DFT results

crystal & symmetry & system & method & remark & ΔE$_{f}$ [eV] \\
\hline
Al$_{2}$GaN$_{4}$Sc & Pm & neutral missing N atom ($\mathrm{V_{N}}$) (next to 1 Al, 1 Ga and 2 Sc), under +3% of biaxial strain in the (010) plane ({11-20} on the underlying hexagonal axes), 32-atom cell, from the pure elements & DFT (PBEsol) & - & 3.74 \\
ordered Ga$_{0.5}$Al$_{1.5}$O$_{3}$ & Cm & neutral missing O atom ($\mathrm{V_{O}}$) (site 2 of 6), 30-atom cell, from the pure elements & r2SCAN meta-GGA & doubtful: it includes the strain energy of another functional's geometry & 7.26 \\
MgPb3O4 & P4mm & neutral Pb vacancy (site 1 of 3), 32-atom cell, from the pure elements & SCAN & doubtful: it includes the strain energy of another functional's geometry & 4.38 \\
AlGeHSr & P3m1 & neutral missing Sr atom ($\mathrm{V_{Sr}}$), 36-atom cell, from the pure elements & r2SCAN meta-GGA & - & 4.77 \\
ordered Mg$_{2}$Si$_{0.5}$Ge$_{0.5}$ & P4/mmm & neutral Ge-on-Si antisite ($\mathrm{Ge_{Si}}$), 24-atom cell, from the pure elements & DFT-LDA & - & -0.49 \\
ordered In$_{0.5}$Ga$_{0.5}$P & P3m1 & neutral missing In atom ($\mathrm{V_{In}}$) (site 1 of 2), 32-atom cell, from the pure elements & AM05 & doubtful: it includes the strain energy of another functional's geometry & 3.19 \\
Ge2SeTe & Cm & neutral Se-on-Te antisite (site 1 of 3), 36-atom cell, from the pure elements & optB88-vdW & doubtful: it includes the strain energy of another functional's geometry & -0.40 \\
nickel gallium sulfide & - & neutral missing S atom ($\mathrm{V_{S}}$) (4-fold site) in a sheet, 28-atom cell, from the pure elements & SevenNet-0 (machine-learned potential) & - & 0.75 \\
In$_{2}$Na & P6/mmm & neutral B at an interstitial site ($\mathrm{B_{i}}$), 36-atom cell, Na-rich & WC & doubtful: it includes the strain energy of another functional's geometry & 2.09 \\
Cs$_{3}$O$_{8}$ScV$_{2}$ & P-3m1 & neutral missing O atom ($\mathrm{Va_{O}}$) (2-fold site), 28-atom cell, from the pure elements & vdW-DF-cx & doubtful: it includes the strain energy of another functional's geometry & 5.26 \\
NbSe$_{2}$Te$_{2}$W & P-6m2 & neutral Te-on-Se antisite ($\mathrm{Te_{Se}}$), 24-atom cell, from the pure elements & DFT-LDA & doubtful: it includes the strain energy of another functional's geometry & 0.39 \\
GeO$_{8}$SiSn$_{2}$ & I-4 & neutral missing Sn atom ($\mathrm{V_{Sn}}$) (8-fold site), 24-atom cell, from the pure elements & MACE-MPA-0+D3(BJ) (machine-learned potential) & - & 11.23 \\
ZrTiNbN3 & Imm2 & neutral Zr-on-Nb antisite, 30-atom cell, from the pure elements & DFT (PBEsol) & - & -1.32 \\
manganese(II) selenide & C2/m & neutral N at an interstitial site ($\mathrm{N_{i}}$), under +2% of biaxial strain in the (11-20) plane, 36-atom cell, Se-rich & DFT (PBEsol) & - & 1.23 \\
BeCGeTe & I2$_{1}$2$_{1}$2$_{1}$ & neutral missing Be atom ($\mathrm{V_{Be}}$), under +3% of biaxial strain in the (010) plane (on the ordered crystal's own axes), 32-atom cell, from the pure elements & DFT (PBEsol) & - & 1.73 \\
C$_{3}$GeSi$_{4}$ & P-43m & neutral native Ge interstitial ($\mathrm{Ge_{i}}$), 32-atom cell, from the pure elements & PBE+D3(BJ) & doubtful: it includes the strain energy of another functional's geometry & 2.82 \\
Al$_{4}$TaTi & Imma & neutral missing Ti atom ($\mathrm{V_{Ti}}$), 24-atom cell, from the pure elements & DFT (PBEsol) & - & 1.84 \\
NbS$_{8}$SnW$_{2}$ & P-6m2 & neutral missing S atom ($\mathrm{V_{S}}$) (site 4 of 4), 36-atom cell, from the pure elements & rev-vdW-DF2 & doubtful: a reported test of magnetic order or of stability may not show what is said of it & -0.97 \\
zinc-blende InAs & F-43m & neutral As vacancy, 32-atom cell, In-rich & DFT (PBE) & - & 2.05 \\
Ba$_{2}$Cu$_{3}$LuO$_{6}$ & P4/mmm & neutral missing Cu atom ($\mathrm{V_{Cu}}$) (4-fold site), 48-atom cell, from the pure elements & r2SCAN+rVV10 & doubtful: it includes the strain energy of another functional's geometry & 1.23 \\
Heusler AlNbRu$_{2}$ & - & neutral Nb-on-Al antisite ($\mathrm{Nb_{Al}}$), 32-atom cell, from the pure elements & DFT-LDA & - & 1.84 \\
cadmium metaarsenate & P-31m & neutral native O interstitial ($\mathrm{O_{i}}$), 27-atom cell, from the pure elements & r2SCAN meta-GGA & doubtful: it includes the strain energy of another functional's geometry & 2.32 \\
MoSeTe$_{3}$W & P3m1 & neutral Mo-on-W antisite ($\mathrm{Mo_{W}}$), 24-atom cell, from the pure elements & RPBE & doubtful: it includes the strain energy of another functional's geometry & -0.54 \\
O3-type sodium chromium disulfide & - & neutral missing S atom ($\mathrm{V_{S}}$), 28-atom cell, from the pure elements & DFT (PBEsol) & - & 3.35 \\